{"compound": "reaction Co(CH2CHCH2)(CO)3(g) + SiH3Cl(g) → CoSi(s) + 1/2 C2H4(g) + C2H2(g) + 3 CO(g) + 3/2 H2(g) + HCl(g)", "method": "rev-vdW-DF2", "remark": "this method missed its lab check, putting depositions too far uphill", "reaction energy from total electronic energies [eV]": 4.25, "ΔG at 200 °C with each gas at 1 bar [eV]": 0.63, "ΔG at 300 °C with each gas at 1 bar [eV]": -0.04, "ΔG at 400 °C with each gas at 1 bar [eV]": -0.71}
{"compound": "gas-phase reaction Rh(iPr-amd)(chd) + NH3 → Rh(NH2)(chd) + HiPr-amd", "system": "chd: 1,3-cyclohexadiene, iPr-amd: N,N'-diisopropylacetamidinato", "method": "PBE0-D3(BJ)", "remark": "not checked against measurements; the saddle lies below the separated products; the barrier from the reactants' complex may be much higher", "ΔH^‡ at 298 K for one step, referenced to isolated reactants [kJ mol⁻¹]": 1.7, "entropy change from separated reactants to the transition state of one step (298 K, 1 bar) [J/(mol K)]": -172}